According to transition-state theory on ωB97M-V//r2SCAN+rVV10, the reaction [C7H17NO2Si]H* + Hf(NMe2)4 → [C7H17NO2Si]Hf(NMe2)3* + HNMe2 (Hf(NMe2)4 = tetrakis(dimethylamido)hafnium) at a full inhibitor layer of (3-aminopropyl)triethoxysilane (bound by APTES + H* → SiC7H18NO2* + C2H6O; 1.7 per nm²) on amorphous HfO2 with 6.7 OH per nm² (1.19 nm² cell, gas at 10 Pa) (remark: not checked against measurements; one patch of a glass that a learned potential made; with estimated vibrations) has a kB T² d ln k/dT for the reaction from the adsorbed state at 250 °C of 0.73 eV, a common logarithm of the forward reaction rate coefficient (per second, from the adsorbed state) at 250 °C of 5.0 and a log10 of the reaction probability at 250 °C of -5.2.